{"compound": "alpha-N", "space_group": "Pa-3", "system": "at 2 GPa", "method": "r²SCAN+D3(BJ)", "remark": "doubtful: the pseudopotential, basis or grid may have caused an error", "average electron effective mass [mₑ]": 1.31}